DD-r2SCANH run on rhombohedral KMg4Sb3 (space group No. 166) finished: calculated band gap = 1.54 eV
GW (G0W0 from r2SCAN) run on KRbGeAs2 (space group Ima2) finished: calculated band gap = 1.95 eV
r2SCAN run on rhombohedral LuZrPSe (space group No. 160) finished: calculated band gap = 0.00 eV
PBEsol run on CrB-type CaSi (space group Cmcm), -2% uniaxial strain along [100] finished: calculated band gap = 0.00 eV
HSE06 run on orthorhombic La2GeSi (space group No. 26) finished: calculated band gap = 0.00 eV
LAK run on trigonal CsNaSeF6 (space group No. 149) finished: calculated band gap = 4.79 eV
LDA run on trigonal SrCaSi4 (space group No. 164) finished: calculated band gap = 0.00 eV
HSE06 run on monoclinic Ba2CN2Br2 (space group No. 12), ε_biax = -1.5% in the (001) plane, all other strains zero finished: calculated band gap = 5.11 eV
PBEsol run on RuPt2AuAl2 (space group P-4m2) finished: calculated band gap = 0.00 eV
r2SCAN run on LaHfNbO6 (space group P-31c), -0.5% biaxial strain in the (0001) plane finished: calculated band gap = 4.30 eV
mTASK run on orthorhombic SnSi3 (space group No. 31) finished: calculated band gap = 0.87 eV
evGW@r2SCAN run on monoclinic MgZnCd2STe3 (space group No. 6) finished: calculated band gap = 1.77 eV
HSE06 run on rhombohedral CdZn4S3Te2 (space group No. 160), under 2 GPa pressure finished: calculated band gap = 1.33 eV
HISS+SOC run on trigonal BaIrRhO6 (space group No. 149), -0.5% axial strain in the [0001] direction (remark: doubtful) finished: calculated band gap = 0.32 eV
HSE06 run on hexagonal Zr4SnC2Se (space group No. 187) finished: calculated band gap = 0.00 eV
optB88-vdW run on cubic Ba2SrWO6 (space group No. 225) finished: calculated band gap = 2.69 eV